Simulation summary

r2SCAN predicts that LiSrSbS3 (P2_1/c, monoclinic) has an elastic stiffness constant C44 of 22.0 GPa, an elastic stiffness constant C55 of 11.9 GPa, an elastic stiffness constant C66 of 15.7 GPa, an elastic stiffness constant C15 of 1.1 GPa, an elastic stiffness constant C25 of 0.9 GPa and an elastic stiffness constant C35 of 3.0 GPa.